Within r²SCAN, Pd2MgLu (R-3m) is found to have an average 700–1350 nm optical absorption per particle volume for a small spherical nanoparticle in water of 4.3 μm² per μm³ and an average 400–700 nm optical absorption per particle volume for a small spherical nanoparticle in water of 33.5 μm² per μm³.
Rh2BaP2 (I4/mmm) was studied in r²SCAN, where its average 700–1350 nm optical absorption per particle volume for a small spherical nanoparticle in water equals 9.9 μm² per μm³ and its average 400–700 nm optical absorption per particle volume for a small spherical nanoparticle in water equals 17.3 μm² per μm³.